Compound & Symmetry & System & Theory & Density of states within about 0.2 eV of the Fermi energy [states/eV per atom] \\
\hline
Pt2NiCu3 & I41/amd & (001) surface, 22.0 Å film & optPBE-vdW & 0.922 \\